{"formula": "Mg2Cd5Se7", "sg": "R3m, #160", "xc": "DFT-r2SCAN", "atomic volume [Å^3/atom]": 28.1}
{"formula": "TiGe", "sg": "P-6m2, #187", "case": "lattice parameters set to SnGe values", "xc": "DFT-PBEsol", "DOS near EF (about ±0.2 eV) [states/eV per atom]": 0.966, "spin polarisation near the Fermi level [%]": 64.86, "largest local spin magnetic moment μ_spin [μ_B]": 0.510}
{"formula": "MgO", "sg": "F-43m, #216", "xc": "DFT-PBEsol", "κl,avg (300 K) [W/(m·K)]": 110.3, "average κL at 300 K (isotopically pure) [W/(m·K)]": 123.1, "lab value": "MgO (Fm-3m): thermal conductivity 37.7 W/(m K) (298 K)"}
{"formula": "Ca2AsPS6", "sg": "R3, #146", "case": "-1% equibiaxial strain in (0001)", "xc": "rVV10", "remark": "without LO-TO splitting", "top zone-centre optical mode [1/cm]": 535}
{"formula": "ordered Ba0.25Sr0.75PtNi", "sg": "Pmm2, #25", "xc": "DFT-r2SCAN", "DOS near EF (about ±0.4 eV) [states/eV per atom]": 0.635, "ω_max(Γ) of the simulation cell [1/cm]": 189.1, "alloy formation enthalpy from the Imma parent compounds SrPtNi and BaPtNi [meV/atom]": 7.016}
{"formula": "HgZnCdSe3", "sg": "Cc, #9", "xc": "PET-OMat-S (machine-learned potential)", "remark": "without LO-TO splitting", "top zone-centre optical mode [1/cm]": 194}
{"formula": "ordered In0.5Al0.5MoO4", "sg": "P-3m1, #164", "case": "+0.5% equibiaxial strain in (0001)", "xc": "DFT-r2SCAN", "lowest q = 0 optical phonon frequency ν_opt (minus sign if imaginary) [1/cm]": 33.28, "⟨ε∞⟩": 3.486, "mean long-wavelength refractive index": 1.867, "ne − no": -0.094}
{"formula": "Mg3BeSTe3", "sg": "R3m, #160", "xc": "DFT-r2SCAN", "remark": "without LO-TO splitting", "top zone-centre optical mode [1/cm]": 414}
{"formula": "GaSb", "case": "(111) biaxial strain, ε∥ = +2.4%, ε⊥ = 0", "xc": "DFT-r2SCAN", "average nearest-neighbor distance ⟨dNN⟩ [Å]": 2.677, "d_min(Sb–first shell) [Å]": 2.677, "maximum first-shell Sb–neighbour separation r_max [Å]": 2.705}
{"formula": "LiNbO3-type ZnSnO3", "sg": "R3c, #161", "case": "under uniaxial strain of +2.25% in the [0001] direction", "xc": "rigid-ion Morse (force field)", "strain energy Es [meV/atom]": 4.221, "uniaxial stress σ (positive in tension) [GPa]": 5.496}
{"formula": "Pt3Cu2Ga", "sg": "P2/m, #10", "xc": "DFT-r2SCAN", "DOS near EF (about ±0.4 eV) [states/eV per atom]": 0.365, "ω_max(Γ) of the simulation cell [1/cm]": 228.3}
{"formula": "Na2LaBiS4", "sg": "P2/m, #10", "xc": "DFT-HSE06", "remark": "doubtful", "effective mass of electrons [m_0]": 0.38}